1. trigonal TiMoNb2Co8 intermetallic (space group P3m1): PBEsol density 9.303 g/cm³, mean distance to the nearest neighbour 2.437 Å, lattice constant a 4.666 Å, lattice constant c 7.584 Å, mean distance from the Mo site to its 16 nearest neighbours 2.745 Å
2. monoclinic germanium carbide (space group Cm): PBE density 4.836 g/cm³, mean distance to the nearest neighbour 1.806 Å, lattice constant a 12.98 Å, lattice constant b 2.850 Å, lattice constant c 4.834 Å, β of the conventional cell 102.7 °